Computed values

Task: estimate the DFT-PBEsol result for tetragonal (P42/nmc) Hf0.5Zr0.5O2 with Al on 6.25% of the cation sites and compensating vacancies on 1.56% of the O sites (clamped to the polar phase's (001) plane at -2% biaxial strain, in its own lowest orientation, one quasi-random Hf15Zr15Al2O63 cell) (remark: not checked against measurements).
Answer: average ion-clamped dielectric constant ε∞ 5.27

Task: estimate the DFT (LDA) result for tetragonal (P42/nmc) HfO2 with Ti on 9.38% of the cation sites (stress-free, one quasi-random Hf29Ti3O64 cell) (remark: not checked against measurements; the tetragonal cell is distorted, and is tetragonal only on average; the cell is held, and may deform if free).
Answer: average ion-clamped dielectric constant ε∞ 5.32

Q: What does r2SCAN+rVV10 give for Mg-doped tetragonal (P42/nmc) Hf₀.₅Zr₀.₅O₂ with Mg on 9.38% of cation sites and compensating vacancies on 4.69% of O sites (zero stress, one Zr₁₅Hf₁₄Mg₃O₆₁ special quasirandom structure (SQS)) (remark: not checked against measurements)?
A: The average ion-clamped dielectric constant ε∞ is 4.74.

Task: estimate the DFT-r2SCAN result for t-phase ZrO₂ (P42/nmc) doped with 3.12% La (cation-site basis) and 1.56% Cl (anion-site basis) (zero stress, one Zr₃₁LaO₆₃Cl special quasirandom structure (SQS)) (remark: not checked against measurements; the tetragonal cell is distorted, and is tetragonal only on average).
Answer: average ion-clamped dielectric constant ε∞ 4.97

Task: estimate the DFT-PBEsol result for Lu-doped tetragonal (P42/nmc) Hf₀.₅Zr₀.₅O₂ with Lu on 6.25% of cation sites and compensating vacancies on 1.56% of O sites (epitaxially strained to the (111) plane of the polar phase at 0% biaxial strain, in its own lowest-energy orientation, single Hf₁₅Zr₁₅Lu₂O₆₃ SQS) (remark: not checked against measurements).
Answer: average ion-clamped dielectric constant ε∞ 5.31

Q: What does DFT-HSE06 give for polar orthorhombic (Pca21) HfO₂ with Sn on 18.8% of the cation sites (zero stress, one Hf₂₆Sn₆O₆₄ special quasirandom structure (SQS)) (remark: not checked against measurements)?
A: The average ion-clamped dielectric constant ε∞ is 4.34.

Task: estimate the DFT-r2SCAN result for P21/c-phase HfO₂ with 3.12% of the cation sites taken by Nb and 1.56% of the anion sites taken by N (zero stress, one Hf₃₁NbO₆₃N special quasirandom structure (SQS)) (remark: not checked against measurements).
Answer: average ion-clamped dielectric constant ε∞ 4.65

Q: What does DFT (LDA) give for Ba-doped tetragonal (P42/nmc) Hf₀.₅Zr₀.₅O₂ with Ba on 6.25% of cation sites and compensating vacancies on 3.12% of O sites (zero stress, one Hf₁₅Zr₁₅Ba₂O₆₂ special quasirandom structure (SQS)) (remark: not checked against measurements; the tetragonal cell is distorted, and is tetragonal only on average)?
A: The average ion-clamped dielectric constant ε∞ is 5.26.